First-principles data

Task: estimate the r2SCAN+rVV10 result for the band of the rock of CH3 bonded to three Ru (mixed with the torsion of CH3 bonded to three Ru; the higher in wavenumber of 2 such; one mode per cell) at the reacting site after the step SiMe3* → SiMe2* + Me* (earlier: SiMe3(NMe2) dissociates at its bond to NMe2) on bare Ru(0001) (1.0 nm² cell) (remark: such values missed their lab check in r2SCAN+rVV10; the product may have lower forms).
Answer: harmonic vibrational frequency 486 cm⁻¹

Q: What does r2SCAN give for an O atom (bonded to 2 In and 1 Ga; 2.67 Å from the defect) at an O vacancy holding one H (charge +1; as H on metal; the missing O was bonded to 2 Ga and 1 Zn; nearest metals Ga at 1.7 Å, Ga at 1.7 Å, Zn at 2.6 Å, Ga at 3.5 Å and Zn at 3.5 Å) in In-Ga-Zn oxide (amorphous, 2:3:1 metal atomic ratio) (remark: not checked against measurements; a learned potential made the glass; includes a lasting rearrangement of the glass; without the cell's charged background, about 0.2 eV higher per unit of positive charge; with the core hole its sign may differ)?
A: The initial-state ΔBE(O 1s) vs. the O mean in the defect-free film is 0.15 eV and the O 1s binding energy shift in the initial-state approximation, relative to the same atom without the defect is 0.54 eV.

Task: estimate the r2SCAN+rVV10 result for the band of the bend of OH bonded to Si (mixed with the Si-O stretch of OH bonded to Si; motion of the slab's own bonds; the lower in wavenumber of 2 such; 4 modes per cell) at the reacting site after the step O-H* + MoOCl4 → O-MoOCl3* + HCl on hydroxylated (101) face of α-cristobalite SiO2 with 4.9 OH nm⁻² present as single silanols (computational cell 1.6 nm² in area) (remark: such values missed their lab check in r2SCAN+rVV10; the product may have lower forms).
Answer: intensity-weighted band centre (harmonic) 889 cm⁻¹

Q: What does ωB97M-V//r2SCAN+rVV10 give for SiMe3Cl adsorbed on hydroxylated α-Al2O3(1-102), with 4.1 terminal OH and 4.1 bridging OH per nm² (coverage 0.82 per nm², reacted: split into SiC3H9 (on O) and Cl (on Al), 1 Si-Cl bond opened) (remark: not checked against measurements; other products may be lower)?
A: The adsorption energy with surface reaction, referenced to the gas-phase molecule (exothermic negative) is -1.87 eV.

Task: estimate the HSE06 ΔSCF on r2SCAN geometries result for an O atom (neighbours Zn at 1.90 Å (which has 3 O), Zn at 1.97 Å (4 O), Zn at 2.02 Å (4 O), Zn at 2.05 Å (4 O); 2.74 Å from the defect) at an O vacancy (charge +2; the missing O was bonded to 1 Ga and 3 Zn; nearest metals Zn at 2.3 Å, Zn at 2.5 Å, Zn at 2.6 Å, Ga at 2.8 Å and Zn at 3.2 Å) in In-Ga-Zn oxide (amorphous, 1:3:6 metal atomic ratio) (remark: not checked against measurements; a learned potential made the glass; includes a lasting rearrangement of the glass; without the cell's charged background, about 0.2 eV higher per unit of positive charge).
Answer: EB(O 1s) − ⟨EB(O 1s, defect-free film)⟩ 0.62 eV

Q: What does r2SCAN on HSE06 geometries give for a nitrogen–carbon defect pair (N_C–C_Si) in 3C-SiC (space group F-43m, #216) (3C polytype, charge 0, spin 1/2, about C3v symmetry, nucleus: Si with 4 C at 1.87 to 1.91 Å, 2.66 Å from the atom with the most spin, mean of 3 alike)?
A: The Voronoi spin population of the atom is 0.028 electrons.

Q: What does r2SCAN on r2SCAN+rVV10 geometries give for a surface Ga atom (bonded to 3 O, and to N of the adsorbate; 1.4 Å below the adsorbate-free surface's top heavy atom) beside the adsorbed product of the step O-H* + O-Hf(NEtMe)3* → (O)2Hf(NEtMe)2* + HNEtMe (earlier: Hf(NEtMe)4 binds at O-H and loses NEtMe as HNEtMe) on non-crystalline InGaZnO4 carrying 6.9 OH per nm² of surface (θ = 0.86 nm⁻²) (remark: one small patch, and a learned potential made the glass; the surface is metastable, as it has a lower form; the product may have lower forms)?
A: The ground-state Bader charge of Ga is 1.75 e and the Ga Bader charge (core-hole state, incl. hole charge) is 2.08 e.

Task: estimate the r2SCAN result for an O atom (bonded to 3 Ga; 3.51 Å from the defect) at an O vacancy (charge +2; the missing O was bonded to 3 Ga; nearest metals Ga at 1.9 Å, Ga at 1.9 Å, Ga at 2.1 Å, Ga at 3.2 Å and Zn at 3.5 Å) in Ga-Zn-O in the amorphous phase (Ga:Zn at. ratio 2:1) (remark: such values missed their lab check; a learned potential made the glass; includes a lasting rearrangement of the glass; the sign means little, as η is near 1).
Answer: C_Q(¹⁷O) -4.88 MHz and electric-field-gradient (EFG) asymmetry η 0.97

Task: estimate the RPBE//r2SCAN+rVV10 result for the removal of one surface atom as Mo(g) on initially bare Mo(211), after adsorbing 8.3 S per nm² (0.97 nm² cell) (remark: not checked against measurements; a rebuilt layer, which a real surface needn't reach; an upper bound; r2SCAN+rVV10's magnetism here may be an artefact).
Answer: energy required for removal at the least strongly held site found, any ligands being taken from the surface 6.00 eV

Task: estimate the r2SCAN result for a Zn atom (bonded to 4 O; 3.31 Å from the defect) at an O vacancy holding two H (charge +2; as one H on metal and a hydroxyl; the missing O was bonded to 4 Zn; nearest metals Zn at 1.9 Å, Zn at 1.9 Å, Zn at 2.0 Å, Zn at 2.0 Å and Ga at 3.6 Å) in In-Ga-Zn oxide (amorphous, 5:1:6 metal atomic ratio) (remark: not checked against measurements; a learned potential made the glass; without the cell's charged background, about 0.2 eV higher per unit of positive charge; with the core hole its sign may differ).
Answer: initial-state ΔBE(Zn 1s) vs. the Zn mean in the defect-free film 0.22 eV and Zn 1s binding energy shift in the initial-state approximation, relative to the same atom without the defect 0.03 eV

Task: estimate the harmonic transition-state theory on optB88-vdW//rev-vdW-DF2 result for the reaction Ir(C2H4)2(acac)* → Ir(C2H4)2* + acac* on Ir(111) precovered with 11.2 Al per nm² (1.61 nm² cell, acac: acetylacetonate) (remark: the same calculation in rev-vdW-DF2 missed its lab check on clean surfaces' barriers; the surface itself rearranges; an adsorbed state may be short-lived; the search may have missed a lower arrangement of the layer; DFT didn't follow the whole path; may be too fast, as any rise to the separated fragments isn't counted).
Answer: log10(kf/s⁻¹) at 200 °C 8.4, log10(kf/s⁻¹) at 300 °C 9.3 and log10(kf/s⁻¹) at 400 °C 9.9

Q: What does PBEsol on r2SCAN geometries give for the recoil ejection of O from the surface of monoclinic HfO2(001) after amination, with bridging NH2 (3.8 per nm²) and bridging OH (3.8 per nm²) (O atom 2.63 Å below the topmost atom, with 3 O-Hf bonds to the surface, recoil along the outward surface normal, 1.06 nm² cell, 0 K) (remark: not checked against measurements)?
A: The rigid dissociation energy for loss of neutral O (no atoms relaxed) is 10.10 eV.

Task: estimate the rev-vdW-DF2 on r2SCAN+rVV10 geometries result for one C atom on unsupported pristine single-layer graphene (remark: r2SCAN+rVV10 missed the one such barrier measured; bonds of the sheet break open; changing places with one of the sheet's atoms may be far easier; changing places with one of the sheet's atoms is probably far easier; partly strain, at r2SCAN+rVV10's lattice constant).
Answer: TS energy for crossing the sheet (free-atom reference) 1.25 eV

Q: What does RPBE+D4 give for Sn impurity at the coincidence-matched Mo(110)/bilayer-graphene heterointerface (solute density one per 1.12 nm², 16:22 coincidence cell, 6.2° rotation, graphene strained by -0.1% and -2.6%) (remark: the same calculation in r2SCAN missed its lab check; an idealized interface, with no sites tried inside the graphene; its dispersion energy is unsure; its electronic state is unsure)?
A: The change in work of separation per solute atom (Rice-Wang model, solute left on the graphene surface, negative for embrittlement) is 3.86 eV.

Q: What does r2SCAN give for a Ga atom (neighbours O at 1.81, 1.84, 1.86 and 1.90 Å; nearest metal In at 2.93 Å; 1.99 Å from the defect) at an O vacancy (charge +2; the missing O was bonded to 1 In and 2 Ga; nearest metals Ga at 1.7 Å, Ga at 2.0 Å, In at 2.5 Å, Ga at 3.0 Å and Ga at 3.0 Å) in In-Ga-O in the amorphous phase (In:Ga at. ratio 1:2) (remark: not checked against measurements; a learned potential made the glass; without the cell's charged background, about 0.2 eV higher per unit of positive charge; with the core hole its sign may differ)?
A: The initial-state ΔBE(Ga 1s) vs. the Ga mean in the defect-free film is 0.10 eV and the Ga 1s binding energy shift in the initial-state approximation, relative to the same atom without the defect is 0.45 eV.

Task: estimate the PBEsol on HSE06 geometries result for a vacancy–beryllium defect pair (V_N–Be_B) in hexagonal BN (at the measured lattice, charge +1, spin 1/2, about Cs symmetry, nucleus: B with 3 N at 1.42 to 1.45 Å, 2.53 Å from the atom with the most spin) (remark: this charge is never the stable one).
Answer: isotropic ¹¹B hyperfine coupling constant 26.7 MHz, dipolar hyperfine coupling T of ¹¹B (A∥ = a_iso + 2T) 1.52 MHz, e²qQ/h for ¹¹B 3.40 MHz and Voronoi spin population of the atom 0.007 electrons